Computed values

Formula & System & Theory & Remark & Result \\
\hline
polar orthorhombic (Pca21) Hf$_{0.5}$Zr$_{0.5}$O$_{2}$ with Se on 1.56% of the anion sites & σ = 0, Hf$_{16}$Zr$_{16}$O$_{63}$Se SQS (one configuration), monodomain, direction 1 = longest axis, direction 3 = +P defined from the fluorite structure & r2SCAN+rVV10 & not checked against measurements & d33 -2.3 pm/V; d31 -2.5 pm/V; d32 -2.0 pm/V; d15 -1.6 pm/V; d24 7.6 pm/V; effective piezoelectric coefficient d33,f of a clamped film along c -3.76 pm/V \\
polar orthorhombic (Pca21) ZrO$_{2}$ with Sc on 6.25% of the cation sites and H on 3.12% of the anion sites & σ = 0, Zr$_{30}$Sc$_{2}$O$_{62}$H$_{2}$ SQS (one configuration), monodomain, direction 1 = longest axis, direction 3 = +P defined from the fluorite structure & HSE & not checked against measurements & d33 -1.3 pm/V; d31 -4.0 pm/V; d32 -2.5 pm/V; d15 -3.9 pm/V; d24 6.5 pm/V; effective piezoelectric coefficient d33,f of a clamped film along c -3.13 pm/V \\
Ba-substituted polar orthorhombic Hf$_{0.75}$Zr$_{0.25}$O$_{2}$ with Ba on 6.25% of cation sites and 3.12% of the O sites vacant to compensate it & σ = 0, Hf$_{23}$Zr$_{7}$Ba$_{2}$O$_{62}$ SQS (one configuration), monodomain, direction 1 = longest axis, direction 3 = +P defined from the fluorite structure & r²SCAN & not checked against measurements & d33 -1.9 pm/V; d31 -3.4 pm/V; d32 -3.9 pm/V; d15 -5.4 pm/V; d24 5.0 pm/V; effective piezoelectric coefficient d33,f of a clamped film along c -4.11 pm/V \\
Al-doped ferroelectric ZrO$_{2}$ (Pca21, 6.25% cation substitution, 1.56% of O sites vacant for charge compensation) with dopants filling adjacent (001) cation planes one after another & fully relaxed Zr$_{30}$Al$_{2}$O$_{63}$ supercell, single-domain, x_1 along the long axis and x_3 along P, with P referenced to fluorite & r2SCAN+rVV10 & not checked against measurements & d33 -2.3 pm/V; d31 -4.2 pm/V; d32 -2.4 pm/V; d15 -4.4 pm/V; d24 8.8 pm/V; effective piezoelectric coefficient d33,f of a clamped film along c -4.16 pm/V \\
GaN (wurtzite), Sr content 25% and Si content 25% of cation sites & zero pressure, one Ga$_{24}$Sr$_{12}$Si$_{12}$N$_{48}$ SQS, single-domain state & r2SCAN+rVV10 & this method missed its lab check; functionals disagree widely & d33 2.4 pm/V; effective piezoelectric coefficient d33,f of a clamped film along c 1.41 pm/V \\